Simulation summary

At the rev-vdW-DF2 level, the reaction AlCpI2* → AlCpI* + I* on Al/Cu-terminated θ-CuAl2(101) shows an Al-I bond length in the transition state (breaking bond) of 3.15 Å, an imaginary frequency of the transition state (magnitude, rigid slab) of 42 cm^-1, a total net Bader charge of the adsorbed species in the TS geometry of -0.34 e and a ΔZPE‡ (forward) of -0.01 eV.
According to rev-vdW-DF2, the reaction AlF2I* → AlF2* + I* on Al-terminated Ni2Al3(10-11) has an Al-I bond length in the transition state (breaking bond) of 3.43 Å, an imaginary frequency of the transition state (magnitude, rigid slab) of 28 cm^-1, a total net Bader charge of the adsorbed species in the TS geometry of -1.44 e and a ΔZPE‡ (forward) of -0.01 eV.